DFT results

[harmonic transition-state theory on r2SCAN+rVV10//rev-vdW-DF2] reaction Mo(C6H6)2* + O* → Mo(C6H6)* + cyclo[CH(O)CHCHCHCHCH]* on Mo(111) (remark: the same calculation in rev-vdW-DF2 missed its lab check on barriers; the path may rise further; only an estimate, as no saddle converged): log10 of the forward rate constant in s⁻¹ at 200 °C, per site at unit coverages = 3.4, log10 of the forward rate constant in s⁻¹ at 300 °C, per site at unit coverages = 5.0, log10 of the forward rate constant in s⁻¹ at 400 °C, per site at unit coverages = 6.0, log10(k_rev/s⁻¹) at 300 °C, per site at unit coverages = -23.2
[B3LYP-D4/C-PCM] transition state 1 in the aqueous-phase In–As scission of the InAs model cluster In(OH)2(H2O)-AsH2 by HF, 2 further explicit waters, etchant at 1 mol/L, a path on which the metal first binds the new group; at this point: In-F forms: In–As(leaving group) distance = 2.580 Å, absolute value of the imaginary frequency = 104 cm⁻¹, In-F distance (forming bond) = 2.631 Å, attack angle relative to the bond to the leaving group = 87 degrees
[RPBE//rev-vdW-DF2] AlI3 on Al-terminated θ-CuAl2(001) at an acac precoverage of 2.2 per nm², 1.83 nm² cell, acac: acetylacetonate (remark: the same calculation in rev-vdW-DF2 missed its lab check on clean surfaces; the layer rearranges into a higher form than its reference, and a lower one may exist; the layer has a lower arrangement that the search missed): binding energy to the surface (negative if bound) = 0.80 eV
[optB88-vdW//rev-vdW-DF2] reaction Ni(tmeda)Cl2* → Ni(CH3N(CH3)CH2CHN(CH3)CH3)Cl2* + H* on Al/Ni-terminated NiAl(110) precovered with 5.5 C2H5 per nm², 1.64 nm² cell, tmeda: tetramethylethylenediamine (remark: the same calculation in rev-vdW-DF2 missed its lab check on clean surfaces' barriers; the layer has a lower arrangement that the search missed; the layer rearranges into a higher form than its reference, and a lower one may exist; the search may have missed a lower arrangement of the layer; the barrier may be too low, as DFT didn't follow the whole path; only an estimate, as no saddle converged): activation energy (E_a) relative to the adsorbed reactant state = 2.78 eV, apparent activation energy relative to the gas-phase reactant = 1.55 eV, coverage-induced shift of the transition-state energy from its clean-surface value, both relative to the gas phase = 1.03 eV
[HSE06 ΔSCF on r2SCAN geometries] zinc-blende SiGe (space group F-43m), Cu substituting for Si (CuSi), an ordered alloy, charge -3, atom: Si with 4 Ge at 2.39 to 2.41 Å, 3.9 Å from the defect (remark: such values missed their lab check; one k-point can split like atoms by about 0.3 eV; the frozen core may make Si's shifts 10 to 20% too large): Si 2p core-level shift (CLS) referenced to the ideal bulk crystal = -0.90 eV
[PBEsol on r2SCAN geometries] vanadium(III) nitride (VN) (space group P-6m2), Mg substituting for vanadium (Mg_V) (remark: not checked against measurements; a structure wasn't relaxed in its final electronic state): heat of solution of magnesium (references: bulk Mg and bulk V) = 3.38 eV
[r2SCAN+rVV10] WSSe bilayer (SWSe/SeWS from the bottom) at the half-way registry between AbA BcB and AbA CaC, compressive normal stress of 8 GPa across the layers, letters run bottom to top, capital letters denote anions (remark: not checked against measurements): H − H(AbA BcB) = 54.79 meV per unit cell, vertical distance between the nearest atomic planes of adjacent layers = 2.875 Å
[HSE06] 4H-carborundum (space group P63mc), Tc substituting for Si (TcSi), 4H polytype, charge 0, spin 1/2, on the quasi-cubic site of Si, about C1 symmetry, nucleus: Si with 4 C at 1.88 to 1.90 Å, 3.02 Å from the atom with the most spin (remark: the isotropic part lacks core polarization): ²⁹Si A-tensor principal component of least magnitude = -45.3 MHz, middle principal silicon-29 HFC value by magnitude = -46.0 MHz, largest-magnitude principal value of the ²⁹Si hyperfine tensor = -56.1 MHz
[harmonic transition-state theory on RPBE//rev-vdW-DF2] ring-opening of surface-bound cyclo[CCHCHCHCH] into CHCHCHCCH* on the cobalt/silicon-terminated (110) facet of CoSi2 (remark: the saddle is mainly another motion than the bond's breaking): log10 of the rate constant of the forward reaction in s⁻¹ at 200 °C = 0.1, log10 of the rate constant of the forward reaction in s⁻¹ at 300 °C = 2.3, log10 of the rate constant of the forward reaction in s⁻¹ at 400 °C = 3.9, log10 k_r (s⁻¹) for the reverse reaction at 300 °C = 0.2
[PBEsol on HSE06 geometries] baddeleyite-type hafnium(IV) oxide, C-Sc pair (CO–ScHf), S = 1/2 center of charge 0 and roughly C1 symmetry, on the O site coordinated by 3 Hf at 2.08 Å on average: N↑ − N↓ summed over all C atoms = 0.58 electrons, N↑ − N↓ summed over all Hf atoms = 0.12 electrons, N↑ − N↓ summed over all O atoms = 0.28 electrons, N↑ − N↓ summed over all Sc atoms = 0.01 electrons
[ωB97M-V/SMD//B3LYP-D4 with no outer waters] aqueous [Co(NO3)3(H2O)3]⁻, octahedral, quartet, ligand bound by 3 O; ligand, in any protonation state: nitrate: energy of the highest occupied molecular orbital = -10.123 eV, ε_LUMO (orbital may be diffuse) = 0.385 eV, continuum solvation energy = -243.9 kJ/mol, electric dipole moment with respect to the center of mass = 14.72 D
[HSE06 ΔSCF] Si(001)–Si3N4 interface, Si atom (bonded to 4 N at 1.68 to 1.79 Å; 2.3 Å from the defect's centre; 1.0 Å into the amorphous Si3N4 from the interface) at interstitial H (charge +1; 0.4 Å into the Si from the interface) in a stack (remark: atoms' shifts narrowly missed their lab check; one small model of the interface; the frozen core made Si's shifts 12% too large in test molecules; includes this model's interface dipole): silicon 2p core-electron binding energy relative to its average inside the Si with the defect absent = 2.80 eV
[ωB97X-D3(BJ)] gas-phase ligand exchange Ir(CH2CHCHCH2)Cp + AlCl3 → Ir(CH2CHCHCH2)Cl + AlCpCl2: r_Ir–Cl (new bond in product 1) = 2.23 Å, Mayer bond index for the Ir-Cl bond formed in the first product = 0.97, Hirshfeld charge of Ir in the first product = 0.16 e, Al-C distance (new bond, second product) = 2.19 Å, Mayer bond order (MBO) of the newly formed Al–C bond in the second product = 2.18, Hirshfeld charge of the aluminum atom in the second product = 0.46 e
[r2SCAN] amorphous Ga-Zn-O with Ga:Zn = 2:1, Zn atom (bonded to 4 O; to 5 O without the defect; 2.46 Å from the defect) at an O vacancy holding two H (charge +2; as one H on metal and a hydroxyl; the missing O was bonded to 2 Ga and 2 Zn; nearest metals Ga at 1.7 Å, Ga at 2.3 Å, Zn at 2.4 Å, Zn at 2.5 Å and Ga at 3.5 Å) (remark: such values missed their lab check; a learned potential made the glass): QCC C_Q for Zn-67 = 13.1 MHz, quadrupolar asymmetry = 0.54
[optB88-vdW//rev-vdW-DF2] Al(CH3CH(CH2)CH3)2(EtCp)_ads → Al(CH3CH(CH2)CH3)(EtCp)_ads + CH3CH(CH2)CH3_ads on the Al/Ru-terminated RuAl (110) surface (remark: the same calculation in rev-vdW-DF2 missed its lab check; an adsorbate's ring lies on the surface, and has nearly left its metal): activation energy (E_a) relative to the adsorbed reactant state = 0.30 eV
[ωB97X-D3(BJ)] the transition state of the gas-phase oxidative addition Ru(PF3)4 + CH4 → RuH(CH3)(PF3)4, singlet path: absolute value of the imaginary frequency = 987 cm⁻¹, sum of Hirshfeld atomic charges Σq over the fragment from reactant 1 = 0.03 e